DFT results

Crystal  System  Method  Result
phosphorus atom replacing nickel at the Σ3 [1-10](112) symmetric tilt grain boundary in NiAl of CsCl type  most energetically favourable site, 1 impurity atom per 0.80 nm²  DFT-r2SCAN  shortest P-Ni distance from the solute 2.13 Å; shortest P-Al distance from the solute 2.37 Å; Voronoi volume of the P solute 12.5 Å³
P substitution for Si at the (101) TB in MnP-type NiSi  most energetically favourable site, 1 impurity atom per 1.01 nm²  DFT-r2SCAN  shortest P-Ni distance from the solute 2.18 Å; shortest P-Si distance from the solute 2.66 Å; Bader charge of the P solute -0.36 e; Voronoi volume of the P solute 11.7 Å³